Simulation summary

bare Au(111), ordered monolayer of the amine C4H11N (R-NH2 → RNH2*, R = butyl), 5.49 molecules per nm², 2 per cell by rev-vdW-DF2 (remark: this kind of calculation missed its lab check; without the herringbone reconstruction; not every molecule is bonded to the surface) -> monolayer thickness (from the uncoated surface's top atom to the molecules', not counting H) 7.5 Å
gaseous cyclo[C(CHCHO)CHCHCHCH], 10 Pa in 100 Pa of N2 by unimolecular rate theory on r2SCAN-D4//PBE0-D3(BJ) (remark: the same calculation in ωB97M-V missed its lab check on main-group rates; faster routes may be missing) -> log10 of an upper bound on the total one-step unimolecular decomposition rate in s⁻¹ (100 °C) -22.8, log10 of an upper bound on the total one-step unimolecular decomposition rate in s⁻¹ (200 °C) -14.4, log10 of an upper bound on the total one-step unimolecular decomposition rate in s⁻¹ (300 °C) -8.9, log10 of an upper bound on the total one-step unimolecular decomposition rate in s⁻¹ (400 °C) -5.0, temperature at which an upper bound on the total one-step unimolecular decomposition rate reaches 0.01 s⁻¹ 505 °C